Simulation summary

We ran GLLB-SC on ordered Sc₀.₅Al₀.₅N (space group R3m, no. 160) (under an applied pressure of 8 GPa) (remark: doubtful) and found that its directionally averaged hole effective mass (harmonic mean) is 1.940 m0.
When Ba3P2Se8 (space group R-3m) is calculated with r2SCAN+D3(BJ)-ATM, the directionally averaged hole effective mass (harmonic mean) is 0.547 m0.
We ran PBEsol+SOC on SbScO₃ (space group R3m, no. 160) and found that its directionally averaged hole effective mass (harmonic mean) is 1.665 m0.
We ran r2SCAN+D3(BJ) on Hf₃Se₂S₃Te (space group P1, no. 1) and found that its directionally averaged hole effective mass (harmonic mean) is 0.324 m0, its highest Gamma-point phonon wavenumber of the calculated cell is 307.6 cm^-1 and its excess enthalpy over a mechanical mixture of R3 Hf₃Se₅Te and R3 Hf₃S₅Te is -0.033 meV per atom.
When Ga₄InAgS₄Se₄ (space group P-42m, no. 111) is calculated with DFT-r2SCAN, the directionally averaged hole effective mass (harmonic mean) is 0.815 m0, the highest Gamma-point phonon wavenumber of the calculated cell is 349.5 cm^-1 and the excess enthalpy over a mechanical mixture of P-42m AgIn₅S₄Se₄ and P-42m AgGa₅S₄Se₄ is 9.748 meV per atom.
We ran r2SCAN+rVV10 on HfZrRh2As2 (space group P-4m2) and found that its directionally averaged hole effective mass (harmonic mean) is 0.303 m0.
When Al₂Ga₂InAs₅ (space group Imm2, no. 44) is calculated with DFT (LDA), the directionally averaged hole effective mass (harmonic mean) is 0.136 m0.
When AlRb₂H₅ (space group P4/mmm, no. 123) is calculated with DFT (LDA), the directionally averaged hole effective mass (harmonic mean) is 0.769 m0, the GH is 18.13 GPa, the E_Hill is 43.48 GPa, the stiffness matrix element C11 is 48.41 GPa and the stiffness matrix element C12 is 1.26 GPa.
We ran r2SCAN+D4 on GaIn₃Cd₂O₈ (space group R-3m, no. 166) (remark: doubtful) and found that its directionally averaged hole effective mass (harmonic mean) is 1.549 m0.
When Ge2As2O (space group Cmc21) is calculated with DFT-r2SCAN, the directionally averaged hole effective mass (harmonic mean) is 0.567 m0.
We ran DFT-r2SCAN on TlCl₂Br (space group Cm, no. 8) (remark: doubtful) and found that its directionally averaged hole effective mass (harmonic mean) is 2.599 m0.
We ran r2SCAN+rVV10 on Ge₂Sc₂S₂Te₃ (space group R3m, no. 160) (remark: doubtful: two programs disagree under rVV10) and found that its directionally averaged hole effective mass (harmonic mean) is 1.432 m0.
We ran HLE17 on PbGe₃Sn₂S₂Se₄ (space group Amm2, no. 38) and found that its directionally averaged hole effective mass (harmonic mean) is 0.212 m0.
We ran MN15-L on ordered Ge₂.₅Si₀.₅N₄ (space group F-43m, no. 216) and found that its directionally averaged hole effective mass (harmonic mean) is 0.672 m0.
We ran DFT-r2SCAN on SrCaSeTe (space group R3m) and found that its directionally averaged hole effective mass (harmonic mean) is 0.422 m0.
We ran GLLB-SC on ordered In₀.₂₅Al₀.₇₅P (space group Pm, no. 6) and found that its directionally averaged hole effective mass (harmonic mean) is 0.452 m0.